Simulation summary

PET-OMAD-S+D3(BJ) (machine-learned potential) run on Mo4S4Se3Te in P3m1, biaxial ε∥ = +2.25%, (0001) plane finished: elastic strain energy = 13.81 meV per atom, ⟨σ∥⟩ (tension positive) = 5.260 GPa
PBEsol run on PtCrO2 in C2/m, biaxial ε∥ = -1%, (010) plane finished: elastic strain energy = 3.358 meV per atom, ⟨σ∥⟩ (tension positive) = -4.932 GPa
Stillinger-Weber (force field) run on Cd4SeTe3 in Pmm2, -1.5% biaxial strain in the (100) plane finished: elastic strain energy = 3.725 meV per atom, ⟨σ∥⟩ (tension positive) = -1.243 GPa
PBEsol run on InNaO2 in R-3m, biaxial ε∥ = +2.4%, (0001) plane finished: elastic strain energy = 11.04 meV per atom, ⟨σ∥⟩ (tension positive) = 5.950 GPa
PET-OMat-S (machine-learned potential) run on MgGeN2 in P3m1, ε_[0001] = -0.8%, uniaxial finished: elastic strain energy = 0.679 meV per atom, uniaxial stress (tension positive) = -2.130 GPa
PBEsol run on GaVC2 in P3m1, +2% biaxial strain in the (0001) plane finished: elastic strain energy = 7.937 meV per atom, ⟨σ∥⟩ (tension positive) = 5.538 GPa
rigid-ion Morse (force field) run on SnZnO3 in C2/m, ε_[001] = +1.5%, uniaxial finished: elastic strain energy = 1.031 meV per atom, uniaxial stress (tension positive) = 1.844 GPa
PET-OMat-S (machine-learned potential) run on Cu3PS2Se2 in C2, sheared by +6.75% between the [100] and [010] axes finished: elastic strain energy = 11.71 meV per atom, shear component of the stress tensor = 2.856 GPa
GFN1-xTB (tight binding) run on AlGaP2 in P-4m2, +1.6% strain along the [100] axis, no transverse cell relaxation finished: elastic strain energy = 2.182 meV per atom, uniaxial stress (tension positive) = 1.963 GPa
PET-OMat-S (machine-learned potential) run on TiZrPb2O6 in P4mm, biaxial ε∥ = -2%, (001) plane finished: elastic strain energy = 3.648 meV per atom, ⟨σ∥⟩ (tension positive) = -1.730 GPa
MACE-MPA-0 (machine-learned potential) run on GaFe2As in P2_1, biaxial ε∥ = -2%, (001) plane finished: elastic strain energy = 6.588 meV per atom, ⟨σ∥⟩ (tension positive) = -4.257 GPa
r2SCAN run on Zn3MgTe4 in Amm2, biaxial ε∥ = -0.75%, (001) plane finished: elastic strain energy = 0.660 meV per atom, ⟨σ∥⟩ (tension positive) = -0.447 GPa
PBE+D3(BJ) run on cubic perovskite PbCsF3, (001) biaxial strain, ε∥ = +1.5%, ε⊥ = 0 finished: elastic strain energy = 2.369 meV per atom, ⟨σ∥⟩ (tension positive) = 1.426 GPa
MACE-MPA-0 (machine-learned potential) run on Heusler InNi2Mg in Fm-3m, biaxial ε∥ = -0.75%, (001) plane finished: elastic strain energy = 0.438 meV per atom, ⟨σ∥⟩ (tension positive) = -0.619 GPa
optB88-vdW run on TiGeO4 in Cmmm, (001) biaxial strain, ε∥ = +1.6%, ε⊥ = 0 finished: elastic strain energy = 6.588 meV per atom, ⟨σ∥⟩ (tension positive) = 6.131 GPa
SevenNet-l3i5 (machine-learned potential) run on NbCrCN in P3m1, +1% biaxial strain in the (11-20) plane finished: elastic strain energy = 4.226 meV per atom, ⟨σ∥⟩ (tension positive) = 3.312 GPa
PET-OMAD-S (machine-learned potential) run on C15 ZrMo2 in Fd-3m, -1.6% uniaxial strain along [110] finished: elastic strain energy = 1.746 meV per atom, uniaxial stress (tension positive) = -1.936 GPa
PET-OMAD-S (machine-learned potential) run on NaLi5P2 in P3m1, -1% biaxial strain in the (0001) plane finished: elastic strain energy = 0.920 meV per atom, ⟨σ∥⟩ (tension positive) = -0.974 GPa
GFN1-xTB (tight binding) run on AlGa2As3 in Imm2, biaxial ε∥ = +3%, (001) plane finished: elastic strain energy = 9.477 meV per atom, ⟨σ∥⟩ (tension positive) = 2.081 GPa
PET-OMat-S (machine-learned potential) run on Rh3MoZr2 in R-3m, biaxial ε∥ = +3%, (0001) plane finished: elastic strain energy = 26.67 meV per atom, ⟨σ∥⟩ (tension positive) = 8.000 GPa
PBE run on ZnGaInO4 in R3m, biaxial ε∥ = +1%, (0001) plane finished: elastic strain energy = 1.673 meV per atom, ⟨σ∥⟩ (tension positive) = 2.338 GPa
PBE run on CuAlTe2 in I-42d, -1.2% uniaxial strain along [110] finished: elastic strain energy = 0.866 meV per atom, uniaxial stress (tension positive) = -0.802 GPa
PET-OMAD-S (machine-learned potential) run on Sc4In3N7 in R-3m, -1% biaxial strain in the (0001) plane finished: elastic strain energy = 3.222 meV per atom, ⟨σ∥⟩ (tension positive) = -4.454 GPa
MACE-MPA-0 (machine-learned potential) run on CuS in P4_2/mmc, ε_[100] = +0.8%, uniaxial finished: elastic strain energy = 0.239 meV per atom, uniaxial stress (tension positive) = 0.538 GPa
PBEsol run on Ga3AsSb2 in I-4m2, biaxial ε∥ = +1.5%, (001) plane (remark: doubtful) finished: elastic strain energy = 2.938 meV per atom
PET-OMat-S (machine-learned potential) run on NbAs in I41md, +3% biaxial strain in the (100) plane finished: elastic strain energy = 19.79 meV per atom, ⟨σ∥⟩ (tension positive) = 5.855 GPa
GFN1-xTB (tight binding) run on SnSi3 in R3m, biaxial ε∥ = +1.5%, (0001) plane finished: elastic strain energy = 4.201 meV per atom, ⟨σ∥⟩ (tension positive) = 1.802 GPa
PET-OMat-S (machine-learned potential) run on Zr5CaBa4O15 in Cmmm, ε_[001] = -2%, uniaxial finished: elastic strain energy = 5.160 meV per atom, uniaxial stress (tension positive) = -5.655 GPa
optB88-vdW run on PbSe, sheet, biaxially strained in plane by +4.8% finished: elastic strain energy = 41.32 meV per atom, mean in-plane stress (σxx + σyy)/2 (negative in compression) = 2.408 N/m
PET-OMAD-S (machine-learned potential) run on TiHf4N5 in C2/m, sheared by +4.5% between the [010] and [001] axes finished: elastic strain energy = 13.86 meV per atom, shear component of the stress tensor = 8.870 GPa
PET-OMat-S (machine-learned potential) run on SnSi6Ge7 in R3, (0001) biaxial strain, ε∥ = +1.6%, ε⊥ = 0 finished: elastic strain energy = 6.022 meV per atom, ⟨σ∥⟩ (tension positive) = 2.541 GPa
PET-OMat-S (machine-learned potential) run on RhRu3Mo2W2 in Pm, ε_[100] = -2.4%, uniaxial finished: elastic strain energy = 6.325 meV per atom, uniaxial stress (tension positive) = -5.703 GPa